First-principles data

| Crystal | Case | Theory | Remark | Vertical emission energy for radiative electron capture at charge state +1 [eV] | Vertical photoionization energy for electron emission from charge state 0 [eV] |
|---|---|---|---|---|---|
| monoclinic hafnium(IV) oxide | pair made of an O monovacancy and a Sn-on-Hf substitution (V_{O}–Sn_{Hf}), on the O site with 3 Hf neighbours at a mean 2.08 Å, net spin 1 μB at charge +1 and 0 μB at charge 0 | HISS | one charge is never the lowest (negative U); such values missed their lab check | 1.70 | 4.67 |